RPBE gives P at the Σ19 (116)[1-10] symmetric tilt grain boundary in bcc Mo (0.61 nm² per solute atom) (remark: only its sign in r2SCAN was checked against measurements) a solute-induced change in the work of separation per solute atom in the Rice-Wang model, lowest-energy site on either fracture surface (negative = embrittling) of -0.81 eV.